First-principles data

| Compound | System | Method | Remark | Ground-state Bader charge of C [e] | q_Bader(C) with the core hole (hole charge included) [e] | Increase in the adsorbate's Bader electron population with the core hole (an overestimate of the charge transfer) | Highest minus lowest initial-state C 1s core-level shift (CLS) among like atoms [eV] |
|---|---|---|---|---|---|---|---|
| α-cristobalite SiO2(101) surface with 4.9 single silanol groups per nm² | C atom (in C8H21HfN2O2; bonded to 3 H and C; one of 2 alike) of the adsorbed product of the step O-Hf(NEtMe)3* + glycol → O-Hf(NEtMe)2(OCH2CH2OH)* + HNEtMe (earlier: Hf(NEtMe)4 binds at O-H and loses NEtMe as HNEtMe), coverage 0.61 per nm² | r2SCAN on r2SCAN+rVV10 geometries | the product may have lower forms | 0.03 | -1.06 | 0.05 | 0.30 |